crystal, space group, experimental value, theory, formation enthalpy [eV per atom]
Yb3(PO4)2, R-3m, -, r2SCANh, -3.08
CoAsO4, Cmcm, -, r2SCAN+U, -1.29
CoMoTeO6, P21212, -, GGA-PBE, -1.35
Cs2NaBiCl6, P-3m1, -, r2SCAN+rVV10, -1.91
TiNi4Zn3, Im-3m, -, GGA-PBE, -0.25
BaCu2ThTe4, C2/m, -, GGA-PBEsol, -0.91
AlWO4, C2/m, -, r2SCAN+rVV10, -2.76
CaMgSiO4, P-1, "CaMgSiO4 (monticellite, Pnma): formation enthalpy -540.6 kcal/mol (298 K)", r²SCAN, -3.16